Calculated properties

We ran r2SCAN+rVV10 on Sr2RhGa (R3m) and found that its average partial charge on strontium by Bader partitioning is 0.92 e, its average partial charge on rhodium by Bader partitioning is -1.56 e and its average partial charge on gallium by Bader partitioning is -0.29 e.
We ran DFT-r2SCAN on Cu4ScSe4 (I-42m) and found that its average partial charge on copper by Bader partitioning is 0.38 e, its average partial charge on scandium by Bader partitioning is 1.62 e and its average partial charge on selenium by Bader partitioning is -0.78 e.
When TlHg<sub>6</sub>Se<sub>4</sub>Br<sub>5</sub> (I4/m) is calculated with r2SCAN+rVV10, the average partial charge on thallium by Bader partitioning is 0.72 e, the average partial charge on mercury by Bader partitioning is 0.52 e, the average partial charge on selenium by Bader partitioning is -0.21 e and the average partial charge on bromine by Bader partitioning is -0.60 e.
We ran DFT-r2SCAN on ScNiZn (Cmcm) and found that its average partial charge on scandium by Bader partitioning is 1.51 e, its average partial charge on nickel by Bader partitioning is -1.19 e and its average partial charge on zinc by Bader partitioning is -0.32 e.
When Y<sub>2</sub>RhIrB<sub>2</sub>N<sub>2</sub> (P-4m2) is calculated with DFT-r2SCAN, the average partial charge on yttrium by Bader partitioning is 1.97 e, the average partial charge on rhodium by Bader partitioning is -0.49 e, the average partial charge on iridium by Bader partitioning is -0.84 e, the average partial charge on boron by Bader partitioning is 0.79 e and the average partial charge on nitrogen by Bader partitioning is -2.10 e.
When La<sub>6</sub>RhP<sub>2</sub>S<sub>3</sub> (C2/m) is calculated with r2SCAN+rVV10, the average partial charge on lanthanum by Bader partitioning is 1.62 e, the average partial charge on rhodium by Bader partitioning is -1.69 e, the average partial charge on phosphorus by Bader partitioning is -1.81 e and the average partial charge on sulfur by Bader partitioning is -1.46 e.
We ran DFT-r2SCAN on Ba<sub>2</sub>LaBiO<sub>6</sub> (R-3) and found that its average partial charge on barium by Bader partitioning is 1.59 e, its average partial charge on lanthanum by Bader partitioning is 2.11 e, its average partial charge on bismuth by Bader partitioning is 2.57 e and its average partial charge on oxygen by Bader partitioning is -1.31 e.
When Ca<sub>6</sub>Mg<sub>2</sub>In (P-3m1) is calculated with DFT-r2SCAN, the average partial charge on calcium by Bader partitioning is 1.03 e, the average partial charge on magnesium by Bader partitioning is -2.02 e and the average partial charge on indium by Bader partitioning is -2.15 e.